At the HISS level, the orthorhombic Zr2Co2Al (010) surface (Immm) (7.8 Å thick film) shows a density of states N(E) averaged over approximately EF ± 0.2 eV of 0.509 states/eV per atom.
According to HSE, a (001)-oriented slab of Ta2Pt4Ni3 (thickness ≈ 8 Å, indices referred to the ordered cell) has a density of states N(E) averaged over approximately EF ± 0.2 eV of 0.647 states/eV per atom.
At the GGA-PBEsol level, the hexagonal HfPtAl (10-10) surface (P-62m) (6.1 Å thick film) shows a density of states N(E) averaged over approximately EF ± 0.2 eV of 0.987 states/eV per atom.
According to v2-sregTM, the orthorhombic NbRh5 (100) surface (Cmmm) (5.7 Å thick film) has a density of states N(E) averaged over approximately EF ± 0.2 eV of 1.492 states/eV per atom.
At the MGGAC level, the (100) surface of Ni2AuZn (I-4m2) (5.6 Å film) shows a density of states N(E) averaged over approximately EF ± 0.2 eV of 1.172 states/eV per atom.
At the r2SCAN+rVV10 level, the monoclinic HfTiMo2N4 (010) surface (C2/m) (5.8 Å thick film) shows a density of states N(E) averaged over approximately EF ± 0.2 eV of 0.436 states/eV per atom.
According to HSE, tetragonal SmZn2Al2 (I4/mmm) (remark: not the ground state) has a density of states N(E) averaged over approximately EF ± 0.2 eV of 0.417 states/eV per atom, a spin polarisation near the Fermi level of 28.97 % and a max. atomic spin moment ms of 5.792 Bohr magnetons.
According to DFT-LDA, the (001) surface of Ca4IrPt (C2/c) (5.2 Å film) has a density of states N(E) averaged over approximately EF ± 0.2 eV of 0.378 states/eV per atom.
At the r²SCAN level, the tetragonal MoGeSi (100) surface (P4/nmm) (3.4 Å thick film) shows a density of states N(E) averaged over approximately EF ± 0.2 eV of 0.381 states/eV per atom.
At the GGA-PBEsol level, the (010) surface of La6Co2N (C2/m) (7.7 Å film) shows a density of states N(E) averaged over approximately EF ± 0.2 eV of 1.208 states/eV per atom.
At the r2SCAN+rVV10 level, the orthorhombic ScNb2B4 (010) surface (Immm) (5.0 Å thick film) shows a density of states N(E) averaged over approximately EF ± 0.2 eV of 0.735 states/eV per atom.
According to r²SCAN, a (110)-oriented slab of MgYPt2 (around 7 Å in thickness) (remark: doubtful) has a density of states N(E) averaged over approximately EF ± 0.2 eV of 0.283 states/eV per atom.
At the BLYP level, the hexagonal ZrPo (10-10) surface (P63/mmc) (16.3 Å thick film) shows a density of states N(E) averaged over approximately EF ± 0.2 eV of 0.692 states/eV per atom.
According to rMS-RPBEl, the hexagonal YAlSi (10-10) surface (P-62m) (12.1 Å thick film) has a density of states N(E) averaged over approximately EF ± 0.2 eV of 0.594 states/eV per atom.
At the HSE level, the tetragonal TaMo (110) surface (P4mm) (6.8 Å thick film) shows a density of states N(E) averaged over approximately EF ± 0.2 eV of 0.885 states/eV per atom.
At the r²SCAN level, cubic ScHfCuGa (F-43m) (remark: doubtful) shows a density of states N(E) averaged over approximately EF ± 0.2 eV of 0.514 states/eV per atom and an avg. Fermi velocity vF of 3.244 10⁵ m/s.
At the HSE12s level, a (010)-oriented slab of CaIr2B2 (thickness ≈ 9 Å, Mg substituted for the outermost Ca) shows a density of states N(E) averaged over approximately EF ± 0.2 eV of 0.246 states/eV per atom.
At the GGA-PBEsol level, the tetragonal Sc2RuNi (110) surface (P4/mmm) (13.5 Å thick film) shows a density of states N(E) averaged over approximately EF ± 0.2 eV of 0.574 states/eV per atom.
According to DFT-LDA, the hexagonal Zr2Sn (10-10) surface (P63/mmc) (8.7 Å thick film) has a density of states N(E) averaged over approximately EF ± 0.2 eV of 1.027 states/eV per atom.
According to HSE, a (110) film of Pd2AgSb (about 9 Å thick (on the ordered crystal's own axes), with Au for the outermost Ag) has a density of states N(E) averaged over approximately EF ± 0.2 eV of 0.419 states/eV per atom.
According to GGA-PBEsol, the tetragonal YZrBi (100) surface (I4/mmm) (6.4 Å thick film) (remark: doubtful) has a density of states N(E) averaged over approximately EF ± 0.2 eV of 1.593 states/eV per atom.
At the HSE level, the rhombohedral SrLa2P (11-20) surface (R3m) (4.1 Å thick film) shows a density of states N(E) averaged over approximately EF ± 0.2 eV of 1.101 states/eV per atom.
At the HSE06+D3(BJ) level, an ultrathin sheet of 1T-palladium diselenide (3 ML) shows a density of states N(E) averaged over approximately EF ± 0.2 eV of 0.260 states/eV per atom.
According to TM, the tetragonal CaNi4Ge6 (100) surface (I-42m) (9.4 Å thick film) has a density of states N(E) averaged over approximately EF ± 0.2 eV of 0.545 states/eV per atom.